Calculated properties

am-Ga2O3, O atom (bonded to 3 Ga; 3.63 Å from the defect) at interstitial H (charge -1; as a hydroxyl; nearest metals Ga at 2.3 Å, Ga at 2.3 Å, Ga at 2.4 Å, Ga at 2.5 Å and Ga at 2.9 Å) by DFT (r2SCAN) (remark: such values missed their lab check; a learned potential made the glass; metals trap two of the electrons; includes a lasting rearrangement of the glass) -> oxygen-17 quadrupolar coupling C_Q 5.60 MHz, quadrupolar asymmetry parameter ηQ 0.25
CH3F adsorbate on the Al/Ru-terminated RuAl(110) facet by detailed balance with unit sticking on optB88-vdW//rev-vdW-DF2 (remark: the same calculation in rev-vdW-DF2 missed its lab check on binding energies) -> log10 k_des(200 °C) in s⁻¹ 11.7, log10 k_des(300 °C) in s⁻¹ 12.0, log10 k_des(400 °C) in s⁻¹ 12.3
monoclinic HfO2 (space group P21/c), strontium replacing hafnium next to silicon replacing hafnium (Sr(Hf)–Si(Hf)), charge -1, spin 1/2, about C1 symmetry, nucleus: Hf with 7 O at 2.01 to 2.33 Å, 2.1 Å from the atom with the most spin by hybrid DFT (HSE06) (remark: this charge is never the stable one; the isotropic part lacks core polarization) -> ¹⁷⁷Hf HFC principal value Aii (lowest in magnitude) -9.71 MHz, principal component of A(¹⁷⁷Hf) with the second-largest magnitude -11.3 MHz, principal component of A(¹⁷⁷Hf) with the largest absolute value -12.0 MHz
amorphous ZrO2 on amorphous Al2O3, O atom (bonded to 3 Zr at 2.03 to 2.19 Å; 2.3 Å from the defect's centre; 1.5 Å into the amorphous ZrO2 from the interface) at an O vacancy (charge 0; 0.1 Å into the amorphous Al2O3 from the interface) in a stack by r2SCAN ΔSCF on HSE06 geometries (remark: atoms' shifts narrowly missed their lab check; one small model of the interface) -> O 1s core-level shift relative to the same atom in the defect-free structure 0.15 eV